DFT results

formula; case; method; remark; initial-state O 1s core-level binding energy shift relative to the O average in the defect-free film [eV]; initial-state ΔBE(O 1s) vs. the same atom without the defect [eV]
a-InGaZnO₄ (cooling rate 3 K/ps); "O atom (bonded to 1 In, 1 Ga and 1 Zn; 2.82 Å from the defect) at an O vacancy holding one H (charge +1; as H on metal; the missing O was bonded to 3 In; nearest metals In at 2.1 Å, In at 2.1 Å, In at 2.2 Å, Zn at 2.9 Å and Ga at 3.4 Å)"; DFT (r2SCAN); "not checked against measurements; a learned potential made the glass; without the cell's charged background, about 0.2 eV higher per unit of positive charge; with the core hole its sign may differ"; -0.06; 0.34